DFT results

| compound | symmetry | method | remark | formation energy per atom [eV/atom] | lab value |
|---|---|---|---|---|---|
| monoclinic ordered ReS₁.₂₅Se₀.₇₅ | #8 | DFT-LDA | doubtful: it includes the strain energy of another functional's geometry | -0.52 | - |
| YTlPbI6 | P312 | hybrid DFT (HSE06) | - | -1.22 | - |
| cubic MgTiCu₂ | #225 | TM | - | -0.05 | - |
| monoclinic ordered Cs₀.₅K₀.₅GeF₃ | #6 | SevenNet-l3i5+D3(BJ) (machine-learned potential) | - | -2.55 | - |
| trigonal Sn₂SiGe₃ | #156 | hybrid DFT (HSE06) | - | 0.09 | - |
| trigonal Sn₃BiSbSe₆ | #149 | DFT (r2SCAN) | - | -0.31 | - |
| trigonal SrZnS₂O₈ | #164 | DFT (r2SCAN) | - | -1.97 | - |
| MgBeSi2As4 | I-4 | DFT (r2SCAN) | - | -0.32 | - |
| orthorhombic AgTlTe | #63 | rMS-RPBEl | doubtful: it includes the strain energy of another functional's geometry | -0.20 | AgTlTe (Pnma): formation enthalpy = -62.8 kJ/mol (298 K, EMF) |
| HfTaNbAu | F-43m | RPA@r²SCAN | - | -0.04 | - |
| GaAl3N2As2 | Cmm2 | hybrid DFT (HSE06) | - | -0.53 | - |
| rhombohedral CB₄Cl₆O | #160 | rVV10 | - | -0.82 | - |
| tetragonal SrAl₂Se₄ | #125 | AM05 | - | -1.23 | - |
| NbTaS3Te | P3m1 | optB88-vdW | doubtful: it includes the strain energy of another functional's geometry | -1.04 | - |
| cubic Sr₅Mg₃Ge₄ | #215 | DFT-LDA | doubtful: it includes the strain energy of another functional's geometry | -0.44 | - |
| tetragonal TiPd₂Cd | #123 | DFT (r2SCAN) | - | -0.54 | - |